Simulation summary

compound	symmetry	functional	plasma frequency [eV]	rms Fermi velocity [×10⁵ m/s]	resistivity times mean free path [×10⁻¹⁶ Ω m²]	lowest plasma frequency [eV]	highest plasma frequency [eV]	resistivity times mean free path along best axis [×10⁻¹⁶ Ω m²]
ScRu2In	P4/mmm	r2SCAN meta-GGA	5.08	4.39	9.33	5.04	5.10	9.15
Ba2PdGe2	C2/m	r2SCAN meta-GGA	2.05	3.37	42.3	0.84	2.67	26.0